{"formula": "vanadium platinum sulfide VPt2S6", "sg": "C2/m", "case": "fixed VPt2Se6 cell", "xc": "DFT (LDA)", "DOS near EF (about ±0.2 eV) [states/eV per atom]": 0.563, "spin polarization near EF [%]": 75.32, "maximum local spin moment [μ_B]": 1.191}
{"formula": "indium monosulfide", "sg": "Pnnm", "xc": "DFT (PBE)", "maximum distance from S to its first-shell neighbors [Å]": 2.576}
{"formula": "barium silver zirconium telluride BaAg2ZrTe4", "sg": "Cmm2", "case": "uniaxial strain ∥ [010]: +1%, transverse dimensions constant", "xc": "B3LYP", "theoretical Eg [eV]": 2.43}
{"formula": "W2MoGeSi5", "sg": "Cm", "case": "(001) in-plane biaxial strain of -0.75%", "xc": "DFT (PBE)", "remark": "doubtful", "DOS near EF (about ±0.2 eV) [states/eV per atom]": 0.106}
{"formula": "Cu-In compound CuIn", "sg": "P3m1", "xc": "DFT (PBE)", "a [Å]": 3.174, "length of lattice vector c [Å]": 8.749, "crystal density [g/cm^3]": 7.759, "nearest-neighbor distance averaged over all atoms [Å]": 2.642, "shortest Cu nearest-neighbor distance [Å]": 2.497}
{"formula": "WTaS2Te2", "sg": "Pm", "xc": "PET-MAD-S 1.6 (machine-learned potential)", "remark": "doubtful: it includes the strain energy of another functional's geometry", "heat of formation [eV atom⁻¹]": -0.61}
{"formula": "YSc3In3N7", "sg": "I4mm", "xc": "DFT (PBE)", "theoretical Eg [eV]": 0.26}
{"formula": "potassium dichloroargentate", "sg": "P-3m1", "xc": "PBE+D4", "heat of formation [eV atom⁻¹]": -1.20}
{"formula": "cobalt ferrite", "sg": "Fd-3m", "xc": "DFT (PBEsol)", "V/N [Å3/atom]": 9.3}
{"formula": "Pb2AsVO6", "sg": "Pmm2", "xc": "DFT (PBEsol)", "V/N [Å3/atom]": 13.7}
{"formula": "zinc zirconium hydride ZnZrH6", "sg": "R-3m", "xc": "DFT (PBEsol)", "crystal density [g/cm^3]": 5.101, "nearest-neighbor distance averaged over all atoms [Å]": 1.873, "a [Å]": 3.336, "length of lattice vector c [Å]": 16.48, "⟨dNN⟩ (Zn site, 8-fold coordination) [Å]": 1.955}
{"formula": "SbIn3O6", "sg": "R3", "xc": "SevenNet-0 (machine-learned potential)", "shear modulus (VRH average) [GPa]": 41.54, "E_Hill [GPa]": 111.7, "elastic constant C11 [GPa]": 212.0, "elastic constant C12 [GPa]": 132.5, "elastic constant C13 [GPa]": 83.44, "elastic constant C33 [GPa]": 123.5}
{"formula": "Heusler Co2MnGa", "sg": "Fm-3m", "case": "at 12 GPa", "xc": "TPSS", "DOS near EF (about ±0.2 eV) [states/eV per atom]": 0.481, "⟨vF⟩ [10⁵ m/s]": 2.195, "spin polarization near EF [%]": 79.39, "maximum local spin moment [μ_B]": 2.568, "experiment": "Co2MnGa (L21, Fm-3m) at ambient pressure: ordered moment = 3 μB (for Mn)"}
{"formula": "Al2NCl", "sg": "P3m1", "xc": "rVV10", "remark": "doubtful", "DOS near EF (about ±0.4 eV) [states/eV per atom]": 0.104}
{"formula": "CdCl2-type cobalt chloride", "case": "ε_[11-20] = +0.8%, uniaxial", "xc": "rVV10", "remark": "without LO-TO splitting", "top zone-centre optical mode [cm^-1]": 248}
{"formula": "ordered Zr0.5Hf0.5Si", "sg": "Pmmn", "case": "fixed ZrTiSi2 cell", "xc": "rSCAN", "DOS near EF (about ±0.2 eV) [states/eV per atom]": 0.351}
{"formula": "VMo2NbO8", "sg": "Pmmm", "case": "at 12 GPa", "xc": "DFT (PBEsol)", "remark": "doubtful", "V/N [Å3/atom]": 10.3}
{"formula": "rock-salt lead selenide", "case": "(111) in-plane biaxial strain of -0.5%", "xc": "MACE-MPA-0 (machine-learned potential)", "E(ε) − E(0) [meV/atom]": 0.284, "mean in-plane stress (negative in compression) [GPa]": -0.301}
{"formula": "lanthanum yttrium aluminum oxide LaYAl2O6", "sg": "P4/mmm", "case": "ε_[001] = +1.6%, uniaxial", "xc": "PBE0@PBE", "theoretical minimum direct band gap [eV]": 5.545}
{"formula": "NbTi3C2Si2", "sg": "Pmm2", "case": "(010) in-plane biaxial strain of -0.5%", "xc": "PET-OMAD-S (machine-learned potential)", "V/N [Å3/atom]": 13.4}
{"formula": "vanadium tin platinum selenide VSnPtSe6", "sg": "P3m1", "xc": "rev-vdW-DF2", "magnetic moment per atom [μB per atom]": 0.14}
{"formula": "Ga4AlN5", "sg": "I-4", "xc": "DFT (PBEsol)", "me* [m_0]": 0.20}
{"formula": "mercury strontium nitride HgSrN", "sg": "P42/mmc", "xc": "PET-MAD-S 1.6 (machine-learned potential)", "K0 [GPa]": 58}
{"formula": "InGaO3", "sg": "P63/mmc", "xc": "PET-OMat-S (machine-learned potential)", "lowest zone-center optical phonon frequency (negative if imaginary) [cm^-1]": 81.28}